DFT results

antipolar Pbca HfO₂ (001) slab in vacuum (6 cation layers), planes indexed in a 10.0 × 5.2 × 5.0 Å lattice, bare surfaces, 2 gadolinium replacing hafnium and 1 oxygen vacancy per 52 Å² cell, dopants in the middle of the film
functional: r2SCAN+rVV10
remark: not checked against measurements
mean effective coordination number of Gd: 6.9
mean bond length of Gd: 2.297 Å
mean Bader charge of Gd: 2.12 e
shortest distance from Gd to Gd: 4.01 Å
shortest distance from Gd to O vacancy: 2.14 Å
mean change in the bond vectors far from the dopants: 0.16 Å